LC-ωPBE-D3(BJ)/SMD//B3LYP-D4 with no outer waters predicts that the aqueous conversion of [Co(C2O4)2(H2O)2]²⁻ (octahedral, quartet, ligand bound by 4 carboxyl O) to [Co(C2O4)2(H2O)]²⁻ (trigonal bipyramidal, quartet, ligand bound by 4 carboxyl O) (balanced by liquid water; ligand, in any protonation state: oxalate) (remark: not checked against measurements) has a standard Gibbs free energy change at 25 °C of 2.3 kJ/mol.
LC-ωPBE-D3(BJ)/SMD//B3LYP-D4 with no outer waters predicts that the aqueous conversion of [In(CHN4)(H2O)5]²⁺ (octahedral, singlet, ligand bound by 1 ring N) to [In(CHN4)(H2O)6]²⁺ (pentagonal bipyramidal, singlet, ligand bound by 1 ring N) (balanced by liquid water; ligand, in any protonation state: tetrazolate) (remark: not checked against measurements) has a standard Gibbs free energy change at 25 °C of 18.4 kJ/mol.
r²SCAN-D4/SMD//B3LYP-D4 with no outer waters predicts that the aqueous conversion of [In(HS)(H2O)5]²⁺ (distorted octahedral, singlet) to [In(HS)(H2O)4]²⁺ (trigonal bipyramidal, singlet) (balanced by liquid water; ligand, in any protonation state: sulfide) (remark: not checked against measurements) has a standard Gibbs free energy change at 25 °C of 25.0 kJ/mol.
LC-ωPBE-D3(BJ)/SMD//B3LYP-D4 with no outer waters gives the aqueous conversion of [CoCl3(OH)(H2O)2]⁻ (octahedral, singlet) to [CoCl3(OH)(H2O)]⁻ (trigonal bipyramidal, quintet) (balanced by liquid water) (remark: not checked against measurements; a closed shell was kept, though an open one is lower) a standard Gibbs free energy change at 25 °C of -35.3 kJ/mol.